First-principles data

Compound & Space group & Functional & Result \\
\hline
Pt4HfS6 & C2/m, #12 & r²SCAN+D4 & density 7.61 g/cm³; energy above competing phases 219 meV/atom \\
BaInO & Pmma & DFT (PBEsol) & shear modulus 23 GPa; Young's modulus 60 GPa \\
Mg3ZnO2(NO3)(OH)3 & P2_1, #4 & the Bethe-Salpeter equation (on r²SCAN's bands) & binding energy of the lowest singlet exciton by the Bethe-Salpeter equation 2.248 eV; separation of the lowest singlet from the first that isn't dark 1399 meV; height of the lowest singlet exciton above the lowest triplet 461.2 meV \\
Tl2InTaS2 & R3m & r²SCAN+rVV10 & ratio of the second-greatest to the greatest of the three principal plasma energies 1; share of sunlight that a flat surface absorbs 32 %; transmittance of daylight through a film 10 nm thick 46 %; plasmonic quality −ε1/ε2 at 633 nm 1.15; reflectance at 633 nm 64 %; contrast of the reflectance between polarisations at 633 nm 50 points \\